{"formula": "a shorted capacitor of tetragonal (P4mm) BaTiO3 (001) between Pt(001) electrodes", "case": "17 cation planes thick, ending in BaO, fcc Pt strained to fit the film, abrupt single-domain model, with Sr in place of all the outermost cations at its top interface, polarized away from the top interface", "xc": "HSE06 band edges on the r2SCAN+rVV10 line-up", "remark": "this method missed its lab check", "electron barrier (interface that the polarization points away from) [eV]": 1.28, "electron barrier (interface that the polarization points toward) [eV]": 1.55, "hole barrier (interface that the polarization points away from) [eV]": 2.06, "hole barrier (interface that the polarization points toward) [eV]": 1.79}
{"formula": "amorphous gallium-zinc oxide (5:1 Ga:Zn)", "case": "O atom (bonded to 3 Ga; 3.82 Å from the defect) at an O vacancy holding one H (charge +1; as H on metal; the missing O was bonded to 2 Ga and 1 Zn; nearest metals Ga at 1.8 Å, Ga at 2.2 Å, Zn at 2.4 Å, Ga at 2.9 Å and Ga at 3.1 Å)", "xc": "DFT-r2SCAN", "remark": "such values missed their lab check; a learned potential made the glass", "quadrupole coupling C_Q of ¹⁷O [MHz]": 4.42, "field-gradient asymmetry η": 0.41}